Calculated properties

TlVF8 [Amm2], +2% uniaxial strain along [001] | BEEF-vdW (remark: doubtful) | hole effective mass (harmonic mean over directions): 0.961 m₀
W₄Ir₂PtAg [#25], (001) in-plane biaxial strain of +0.5% | vdW-DF-cx | electronic density of states near the Fermi level (within about 0.2 eV): 0.535 states/eV per atom